Simulation summary

MACE-MPA-0 (machine-learned potential) predicts that PdFeCo3Ni3 in P4mm has a volume of 11.7 Å3/atom.